Compound & Method & Remark & Ru-C bond length in the transition state (breaking bond) [angstrom] & ν_imag of the transition state (magnitude, slab frozen) [cm^-1] & Bader charge on the adsorbate in the transition state (net) [e] & ΔZPE‡ (forward) [eV] \\
\hline
ligand-dissociation step Ru(cyclo[C(CH₂CH₂)CHCHCHCHCH])(CH₂CHCHCH₂)* ⟶ Ru(CH₂CHCHCH₂)* + cyclo[C(CH₂CH₂)CHCHCHCHCH]* at the Ru(101̄5) surface & rev-vdW-DF2 & the barrier may be too low, as DFT didn't follow the whole path & 3.12 & 135 & -1.04 & -0.06 \\
decomposition of surface-bound RuCl(CO)₂ to RuCl(CO)* and CO* on Ru/Si-terminated CsCl-type RuSi (110) & rev-vdW-DF2 & - & 2.48 & 108 & -1.12 & -0.03 \\
Ru(cyclo[CCHCHCHCH])* → Ru* + cyclo[CCHCHCHCH]* on Al-terminated RuAl(100) & rev-vdW-DF2 & DFT didn't follow the whole path & 2.95 & 42 & -3.18 & -0.07 \\